Calculated properties

Task: estimate the PBEsol result for orthorhombic Ti3VCN in No. 44.
Answer: average volume per atom 12.2 Å3/atom

Task: estimate the PET-OMat-S (machine-learned potential) result for monoclinic Au5Ge in No. 12.
Answer: average volume per atom 18.1 Å3/atom